triclinic C12H9CdN3O4 (P-1)
functional: r2SCAN+rVV10
modulus of rigidity (G): 5.6 GPa
Young modulus: 15.2 GPa
Poisson's ratio σ: 0.36
mass per unit volume: 2.18 g/cm3
B: 17.8 GPa
universal anisotropy index A^U: 3.7

orthorhombic Sr2BiAlS5 (Cmc2_1)
functional: r²SCAN
modulus of rigidity (G): 25.2 GPa
Young modulus: 64.5 GPa
Poisson's ratio σ: 0.28
mass per unit volume: 4.28 g/cm3
B: 47.9 GPa
universal anisotropy index A^U: 0.68